formula; case; theory; remark; vertical ionisation energy (VIE) [eV]; adiabatic ionisation energy to the rearranged cation [eV]; vertical electron affinity (VEA) [eV]; adiabatic EA [eV]
gaseous MoMeF5; name: pentafluoro(methyl)molybdenum; CCSD(T)//ωB97X-D3(BJ); not checked against measurements; 11.95; 8.53; 3.02; 3.63